Calculated properties

a-InGaO (In:Ga = 1:5), O atom (bonded to 1 In and 2 Ga at 1.82 to 2.19 Å), quenched sample no. 4, free of defects by HSE06 on r2SCAN geometries (remark: such values missed their lab check; a learned potential made the glass) => ¹⁷O NMR quadrupolar coupling parameter C_Q 6.05 MHz
a-InZnO (In:Zn = 2:1), O atom (bonded to 1 In and 3 Zn at 1.92 to 2.14 Å), quenched sample no. 6, free of defects by r2SCAN (remark: such values missed their lab check; a learned potential made the glass) => ¹⁷O NMR quadrupolar coupling parameter C_Q 4.08 MHz, quadrupolar asymmetry parameter η$_{Q}$ 0.85
a-InGaZnO (In:Ga:Zn = 3:1:1), O atom (bonded to 3 In and 1 Zn; 2.94 Å from the defect) at an O vacancy holding one H (charge -1; as H on metal; the missing O was bonded to 2 In and 2 Zn; nearest metals Zn at 1.9 Å, In at 2.2 Å, In at 2.3 Å, Zn at 2.3 Å and Zn at 3.0 Å) by LAK on r2SCAN geometries (remark: such values missed their lab check; a learned potential made the glass; it may ionize in a larger cell; metals trap two of the electrons, and in HSE06 such forms are almost never as stable as charge +1) => ¹⁷O NMR quadrupolar coupling parameter C_Q -2.15 MHz
amorphous In-Ga-Zn oxide (In:Ga:Zn = 2:1:3), O atom (bonded to 4 Zn at 1.96 to 2.03 Å), defect-free, quenched sample 4 by HSE06 on r2SCAN geometries (remark: such values missed their lab check; a learned potential made the glass) => ¹⁷O NMR quadrupolar coupling parameter C_Q 3.55 MHz
a-InGaZnO$_{4}$ obtained at a quenching rate of 3 K ps⁻¹, O atom (bonded to 2 In and 2 Zn; 3.51 Å from the defect) at an O vacancy (charge 0; the missing O was bonded to 1 In, 1 Ga and 1 Zn; nearest metals Zn at 1.5 Å, In at 1.6 Å, Ga at 2.6 Å, Ga at 3.3 Å and In at 3.7 Å) by HSE06 on r2SCAN geometries (remark: such values missed their lab check; a learned potential made the glass) => ¹⁷O NMR quadrupolar coupling parameter C_Q 3.22 MHz
a-InZnO (In:Zn = 1:2), O atom (bonded to 1 In and 3 Zn at 1.89 to 2.12 Å), quenched sample no. 7, free of defects by HSE06 on r2SCAN geometries (remark: such values missed their lab check; a learned potential made the glass) => ¹⁷O NMR quadrupolar coupling parameter C_Q -1.13 MHz
a-InGaO (In:Ga = 2:1), O atom (bonded to 3 In and 1 Ga; 2.47 Å from the defect) at an O vacancy with one H 2.6 Å away (charge -1; as H on metal; the missing O was bonded to 2 In and 1 Ga; the metals nearest to the vacant site are In at 1.4 Å, In at 1.9 Å, Ga at 2.2 Å, In at 3.4 Å and In at 3.4 Å) by r2SCAN (remark: such values missed their lab check; a learned potential made the glass; metals trap two of the electrons, and in HSE06 such forms are almost never as stable as charge +1; the sign means little, as η is near 1) => ¹⁷O NMR quadrupolar coupling parameter C_Q 1.56 MHz, quadrupolar asymmetry parameter η$_{Q}$ 0.98
amorphous In-Zn oxide (In:Zn = 1:5), O atom (bonded to 1 In and 3 Zn; to 2 In and 2 Zn without the defect; 1.85 Å from the defect) at interstitial H (charge -1; as a hydroxyl; nearest metals Zn at 2.3 Å, Zn at 2.5 Å, Zn at 2.5 Å, Zn at 2.5 Å and In at 2.8 Å) by HSE06 on r2SCAN geometries (remark: such values missed their lab check; a learned potential made the glass; it may ionize in a larger cell; metals trap two of the electrons, and in HSE06 such forms are almost never as stable as charge +1; includes a lasting rearrangement of the glass) => ¹⁷O NMR quadrupolar coupling parameter C_Q 2.89 MHz
a-InGaZnO (In:Ga:Zn = 1:3:2), O atom (bonded to 2 In and 2 Ga at 1.86 to 2.35 Å), quenched sample no. 6, free of defects by HSE06 on r2SCAN geometries (remark: such values missed their lab check; a learned potential made the glass) => ¹⁷O NMR quadrupolar coupling parameter C_Q -3.47 MHz
a-GaZnO (Ga:Zn = 1:1), O atom (bonded to 2 Ga and 2 Zn; 3.29 Å from the defect) at interstitial H (charge -1; as a hydroxyl; nearest metals Zn at 2.2 Å, Zn at 2.5 Å, Ga at 2.7 Å, Ga at 2.8 Å and Ga at 3.0 Å) by HSE06 on r2SCAN geometries (remark: such values missed their lab check; a learned potential made the glass; metals trap two of the electrons; the sign means little, as η is near 1) => ¹⁷O NMR quadrupolar coupling parameter C_Q -3.13 MHz
amorphous form of Ga$_{2}$O$_{3}$, O atom (bonded to 3 Ga; 3.80 Å from the defect) at an O vacancy (charge +2; the missing O was bonded to 3 Ga; nearest metals Ga at 2.0 Å, Ga at 2.2 Å, Ga at 2.6 Å, Ga at 3.1 Å and Ga at 3.4 Å) by LAK on r2SCAN geometries (remark: such values missed their lab check; a learned potential made the glass) => ¹⁷O NMR quadrupolar coupling parameter C_Q 5.36 MHz
a-InGaZnO (In:Ga:Zn = 2:3:1), O atom (bonded to 1 In and 2 Ga; 3.52 Å from the defect) at an O vacancy holding one H (charge -1; as H on metal; the missing O was bonded to 1 In and 2 Ga; nearest metals In at 1.8 Å, Ga at 1.8 Å, Ga at 2.4 Å, Zn at 2.8 Å and In at 2.9 Å) by r2SCAN (remark: such values missed their lab check; a learned potential made the glass; metals trap two of the electrons, and in HSE06 such forms are almost never as stable as charge +1) => ¹⁷O NMR quadrupolar coupling parameter C_Q 5.75 MHz, quadrupolar asymmetry parameter η$_{Q}$ 0.19
a-InZnO (In:Zn = 5:1), O atom (bonded to 3 In; 2.65 Å from the defect) at an O vacancy holding one H (charge +1; as H on metal; the missing O was bonded to 3 In; nearest metals In at 1.9 Å, In at 2.0 Å, In at 2.1 Å, Zn at 3.5 Å and In at 3.5 Å) by r2SCAN (remark: such values missed their lab check; a learned potential made the glass) => ¹⁷O NMR quadrupolar coupling parameter C_Q 6.11 MHz, quadrupolar asymmetry parameter η$_{Q}$ 0.40
a-InGaZnO (In:Ga:Zn = 1:2:1), O atom (bonded to 3 In and 1 Ga; 3.57 Å from the defect) at an O vacancy holding one H (charge -1; as H on metal; the missing O was bonded to 1 In and 2 Zn; nearest metals Zn at 1.7 Å, Zn at 1.9 Å, In at 2.3 Å, Ga at 3.3 Å and Ga at 3.7 Å) by HSE06 on r2SCAN geometries (remark: such values missed their lab check; a learned potential made the glass; metals trap two of the electrons, and in HSE06 such forms are almost never as stable as charge +1) => ¹⁷O NMR quadrupolar coupling parameter C_Q 2.06 MHz
a-GaZnO (Ga:Zn = 5:1), O atom (bonded to 3 Ga; 3.70 Å from the defect) at interstitial H (charge +1; as a hydroxyl; nearest metals Ga at 2.5 Å, Ga at 2.6 Å, Ga at 2.6 Å, Ga at 2.7 Å and Ga at 3.3 Å) by r2SCAN (remark: such values missed their lab check; a learned potential made the glass; includes a lasting rearrangement of the glass) => ¹⁷O NMR quadrupolar coupling parameter C_Q 5.07 MHz, quadrupolar asymmetry parameter η$_{Q}$ 0.70
amorphous In-Ga oxide (In:Ga = 1:1), O atom (bonded to 2 In and 1 Ga; 3.80 Å from the defect) at an O vacancy (charge 0; the missing O was bonded to 2 In and 2 Ga; nearest metals In at 2.0 Å, Ga at 2.0 Å, Ga at 2.4 Å, In at 2.9 Å and In at 3.4 Å) by LAK on r2SCAN geometries (remark: such values missed their lab check; a learned potential made the glass) => ¹⁷O NMR quadrupolar coupling parameter C_Q 5.19 MHz
a-GaZnO (Ga:Zn = 1:2), O atom (bonded to 1 Ga and 3 Zn; 2.99 Å from the defect) at interstitial H (charge -1; as a hydroxyl; nearest metals Zn at 2.2 Å, Zn at 2.4 Å, Zn at 2.4 Å, Zn at 2.5 Å and Zn at 2.6 Å) by LAK on r2SCAN geometries (remark: such values missed their lab check; a learned potential made the glass; metals trap two of the electrons, and in HSE06 such forms are almost never as stable as charge +1; includes a lasting rearrangement of the glass) => ¹⁷O NMR quadrupolar coupling parameter C_Q -2.01 MHz
a-GaZnO (Ga:Zn = 2:1), O atom (bonded to 2 Ga and 1 Zn; 2.74 Å from the defect) at an O vacancy (charge 0; the missing O was bonded to 2 Ga and 1 Zn; nearest metals Ga at 1.5 Å, Ga at 1.6 Å, Zn at 1.6 Å, Zn at 3.7 Å and Ga at 3.8 Å) by r2SCAN (remark: such values missed their lab check; a learned potential made the glass) => ¹⁷O NMR quadrupolar coupling parameter C_Q 4.02 MHz, quadrupolar asymmetry parameter η$_{Q}$ 0.81
a-InGaZnO (In:Ga:Zn = 5:1:3), O atom (bonded to 1 Ga and 3 Zn; 3.20 Å from the defect) at an O vacancy (charge 0; the missing O was bonded to 3 In and 1 Zn; nearest metals Zn at 1.7 Å, In at 2.0 Å, In at 2.2 Å, In at 2.8 Å and Zn at 3.0 Å) by r2SCAN (remark: such values missed their lab check; a learned potential made the glass; it may ionize in a larger cell) => ¹⁷O NMR quadrupolar coupling parameter C_Q -1.93 MHz, quadrupolar asymmetry parameter η$_{Q}$ 0.75
a-InGaZnO (In:Ga:Zn = 3:2:1), O atom (bonded to 2 In and 2 Ga; 3.41 Å from the defect) at an O vacancy holding one H (charge -1; as H on metal; the missing O was bonded to 1 In, 1 Ga and 1 Zn; nearest metals In at 1.9 Å, Ga at 2.0 Å, Zn at 2.4 Å, In at 2.5 Å and Ga at 3.0 Å) by r2SCAN (remark: such values missed their lab check; a learned potential made the glass; it may ionize in a larger cell; metals trap two of the electrons, and in HSE06 such forms are almost never as stable as charge +1; includes a lasting rearrangement of the glass) => ¹⁷O NMR quadrupolar coupling parameter C_Q -3.51 MHz, quadrupolar asymmetry parameter η$_{Q}$ 0.66
amorphous In-Ga-Zn oxide (In:Ga:Zn = 1:4:1), O atom (bonded to 1 Ga and 3 Zn; to 1 Ga and 2 Zn without the defect; 2.66 Å from the defect) at an O vacancy holding two H (charge +2; as one H on metal and a hydroxyl; the missing O was bonded to 1 In, 1 Ga and 1 Zn; nearest metals Ga at 2.1 Å, Zn at 2.2 Å, In at 2.7 Å, Ga at 2.8 Å and Zn at 3.1 Å) by HSE06 on r2SCAN geometries (remark: such values missed their lab check; a learned potential made the glass) => ¹⁷O NMR quadrupolar coupling parameter C_Q -2.83 MHz
a-InGaZnO (In:Ga:Zn = 1:3:6), O atom (neighbours Zn at 1.91 Å (which has 4 O), In at 2.09 Å (5 O), In at 2.10 Å (5 O); 1.72 Å from the defect) at an O vacancy (charge +2; the missing O was bonded to 3 In and 1 Zn; nearest metals Zn at 2.4 Å, In at 2.4 Å, In at 2.5 Å, In at 2.7 Å and In at 2.9 Å) by LAK on r2SCAN geometries (remark: such values missed their lab check; a learned potential made the glass; includes a lasting rearrangement of the glass) => ¹⁷O NMR quadrupolar coupling parameter C_Q 4.65 MHz, quadrupolar asymmetry parameter η$_{Q}$ 0.16
a-InGaZnO (In:Ga:Zn = 10:1:1), O atom (bonded to 2 In and 1 Zn at 1.99 to 2.08 Å), quenched sample no. 5, free of defects by HSE06 on r2SCAN geometries (remark: such values missed their lab check; a learned potential made the glass) => ¹⁷O NMR quadrupolar coupling parameter C_Q 5.03 MHz
amorphous Ga-Zn oxide (Ga:Zn = 1:5), O atom (bonded to 1 Ga and 3 Zn; 2.92 Å from the defect) at interstitial H (charge +1; as a hydroxyl; nearest metals Ga at 2.4 Å, Zn at 2.4 Å, Zn at 2.5 Å, Ga at 2.6 Å and Zn at 2.7 Å) by r2SCAN (remark: such values missed their lab check; a learned potential made the glass) => ¹⁷O NMR quadrupolar coupling parameter C_Q -2.19 MHz, quadrupolar asymmetry parameter η$_{Q}$ 0.39